Computed values

r2SCAN+rVV10 gives the Zr-Au compound ZrAu2 [I4/mmm] a Zr spin magnetic moment ms of 0.21 μB.
BEEF-vdW gives Zr2Co [I4/mcm] a Zr spin magnetic moment ms of 0.00 μB and a Co spin magnetic moment ms of 0.00 μB.